{"formula": "2H-WTe2", "sg": "P63/mmc", "case": "sheet, 4 layers", "xc": "DFT-LDA", "EA [eV]": 4.01}
{"formula": "BiScO₂Se", "sg": "Cmcm, orthorhombic", "xc": "r2SCAN meta-GGA", "remark": "doubtful: it includes the strain energy of another functional's geometry", "formation energy from the elements [eV per atom]": -2.08}
{"formula": "Mg₄GeSiO₈", "sg": "P3m1, trigonal", "case": "Oᵢ× center, supercell of 28 atoms", "xc": "DFT (PBE)", "largest host-atom relaxation distance [angstrom]": 0.873}
{"formula": "SnZnAsSb(11-20) surface", "sg": "R3m, rhombohedral", "case": "t_film = 8.5 Å", "xc": "DFT (PBEsol)", "valence band maximum below the vacuum level [eV]": 4.67}
{"formula": "Ga4Al3As7", "sg": "Cm", "case": "neutral Ga vacancy (site 4 of 4), 42-atom cell", "xc": "DFT (PBEsol)", "mean radial displacement of the defect's first coordination shell (positive outward) [angstrom]": -0.257, "largest host-atom relaxation distance [angstrom]": 0.300}
{"formula": "W₂AuAl₅ intermetallic", "sg": "P4/mmm, tetragonal", "case": "Vac_Au× center, supercell of 32 atoms", "xc": "DFT (PBE)", "density of states N(E) averaged over approximately EF ± 0.4 eV [states/eV per atom]": 0.308}
{"formula": "C11b Pd₂Hf(110) surface", "case": "t_film = 4.8 Å", "xc": "PET-OMat-S (machine-learned potential)", "γ_surf [J/m^2]": 1.45}
{"formula": "Sn₂TiS₃Se₃", "sg": "P3m1, trigonal", "case": "Sb_Sn center (site 2 of 2), 1 in every 8 substituted", "xc": "SevenNet-0+D3(BJ) (machine-learned potential)", "substitution energy E_sub [eV]": 0.66}
{"formula": "HfZr2CN2", "sg": "P3m1", "case": "neutral Zr vacancy (next to 3 C and 3 N), 24-atom cell, from the pure elements", "xc": "PET-MAD-S 1.6 (machine-learned potential)", "defect formation enthalpy ΔHf [eV]": 5.09}
{"formula": "Mg2CdSe2S", "sg": "Cmc21", "xc": "r2SCAN meta-GGA", "volume [Å³ per atom]": 25.8}
{"formula": "Ag₂CoSn intermetallic", "sg": "P4/nmm, tetragonal", "xc": "DFT (PBEsol)", "density of states N(E) averaged over approximately EF ± 0.2 eV [states/eV per atom]": 0.459}
{"formula": "MgMnTi₂O₆ (magnesium manganese titanium oxide)", "sg": "R3, rhombohedral", "case": "Sb_Ti center (site 2 of 2), 1 in every 8 substituted", "xc": "DFT (PBE)", "lattice parameter along the a axis [angstrom]": 5.161, "unit cell dimension c [angstrom]": 14.18, "average distance from the dopant site to its 6 nearest neighbors [angstrom]": 2.033, "change in average atomic volume [%]": 1.630}